First-principles data

According to transition-state theory on r2SCAN+rVV10, an isolated Mo adatom on Al(111) whose top layer contains Zr at a fraction of 1/4 (remark: not checked against measurements; the adatom is metastable, as it's lower once it enters or rearranges the surface; functionals disagree on its spin; the added element's arrangement is assumed; only a scale, as the barrier is under 3 kT) has a hop frequency per pathway in the easiest direction at 250 °C of 1.5e+11 s⁻¹ and a hop frequency per pathway in the easiest direction at 400 °C of 2.8e+11 s⁻¹.
At the transition-state theory on RPBE level, a single Rh adatom on Rh(111) at an N coverage of 0.25 ML (remark: not checked against measurements; the added element's arrangement is assumed; the prefactor is assumed, and may be tenfold off) shows a hop frequency per pathway in the easiest direction at 25 °C of 3.2 s⁻¹, a hop frequency per pathway in the easiest direction at 100 °C of 1200 s⁻¹, a hop frequency per pathway in the easiest direction at 250 °C of 1.1e+06 s⁻¹ and a hop frequency per pathway in the easiest direction at 400 °C of 5.1e+07 s⁻¹.
According to transition-state theory on RPBE with PBEsol's prefactor, an isolated Co adatom on Ru(0001) whose top layer contains Sb at a fraction of 1/4 (remark: not checked against measurements; the added element's arrangement is assumed) has a hop frequency per pathway in the easiest direction at 25 °C of 88 s⁻¹, a hop frequency per pathway in the easiest direction at 100 °C of 11000 s⁻¹, a hop frequency per pathway in the easiest direction at 250 °C of 2.8e+06 s⁻¹ and a hop frequency per pathway in the easiest direction at 400 °C of 6.1e+07 s⁻¹.
According to transition-state theory on RPBE with r2SCAN+rVV10's prefactor, a single Al adatom on Mo(110) under 1.5% of biaxial compression (remark: not checked against measurements) has a hop frequency per pathway in the easiest direction at 25 °C of 170000 s⁻¹, a hop frequency per pathway in the easiest direction at 100 °C of 5.2e+06 s⁻¹, a hop frequency per pathway in the easiest direction at 250 °C of 2.6e+08 s⁻¹ and a hop frequency per pathway in the easiest direction at 400 °C of 2.3e+09 s⁻¹.